First-principles data

According to r²SCAN, Ti3Nb3Ge4 (space group Amm2) has an average partial charge on titanium by Bader partitioning of 1.23 e, an average partial charge on niobium by Bader partitioning of 0.56 e and an average partial charge on germanium by Bader partitioning of -1.34 e.
At the r²SCAN level, ScNi2P2 (space group I4/mmm) shows a main component Vzz of the EFG tensor at Sc of -0.83 ×10²¹ V/m², an asymmetry parameter of the electric field gradient at Sc of 0.00, an absolute value of the nuclear quadrupole coupling constant of scandium of 4.44 MHz, a Sc NQR frequency ν_NQR (highest line) of 0.951 MHz, a main component Vzz of the EFG tensor at Ni of 1.09 ×10²¹ V/m² and an asymmetry parameter of the electric field gradient at Ni of 0.00.
At the HSE06 level, Au3InBi2 (space group Cmcm) shows a computed energy gap including spin-orbit interaction of 0.00 eV.
According to r²SCAN, SrAg11Zn (space group C2/m) has an interband part of Im ε(ω) at a photon energy of 3 eV of 2.0 and an interband part of Im ε(ω) at a photon energy of 5 eV of 4.3.
According to r²SCAN, Na2GdF6 (space group P321) has an average partial charge on sodium by Bader partitioning of 0.91 e, an average partial charge on gadolinium by Bader partitioning of 2.36 e and an average partial charge on fluorine by Bader partitioning of -0.70 e.
At the r2SCAN+U level, FePaSi2O8 (space group I-4m2) shows a formation energy from the elements of -3.0 eV per atom.
According to r²SCAN, Sc3Pt4Zn (space group P4/mmm) has a C_abs/V of a small sphere in water (400–700 nm) of 20 μm²/μm³ and a C_abs/V of a small sphere in water (700–1350 nm) of 7.6 μm²/μm³.
At the r2SCAN+rVV10 level, CeI2F (space group P6_3/mmc) shows an effective mass of conduction electrons within the a–b plane of 29 m₀.
According to r²SCAN, Sc5Ni2RhIn2 (space group P4/mbm) has an In 5s orbital occupancy per atom of 1.2, a centroid of the occupied In 5s PDOS (EF = 0) of -5.94 eV, an In 5p orbital occupancy per atom of 2.6 and a centroid of the occupied In 5p PDOS (EF = 0) of -2.62 eV.
At the r²SCAN level, EuMgCd (space group P-62m) shows a mean atoms-in-molecules (AIM) basin volume for Eu of 24.8 Å3, a mean atoms-in-molecules (AIM) basin volume for Mg of 13.7 Å3 and a mean atoms-in-molecules (AIM) basin volume for Cd of 46.0 Å3.
At the r2SCAN+U level, Ni6OF11 (space group Amm2) shows a c-axis hole mass mh,c of 1.5 m₀ and a hole effective mass along a of 1.5 m₀.
At the r²SCAN level, PdPt2F9 (space group C2) shows an average partial charge on palladium by Bader partitioning of 1.14 e, an average partial charge on platinum by Bader partitioning of 1.94 e and an average partial charge on fluorine by Bader partitioning of -0.56 e.